{"formula": "Mg substituting for one Ti atom 4.5 Å beneath the Si-terminated (021) surface of C49-TiSi2", "case": "axes a < c < b", "xc": "rev-vdW-DF2", "remark": "this method missed its lab check on pure metals; the real surface would probably be partly covered by its own adatoms", "substitution energy (Mg taken from solid Mg, Ti returned to solid Ti) [eV]": 2.84}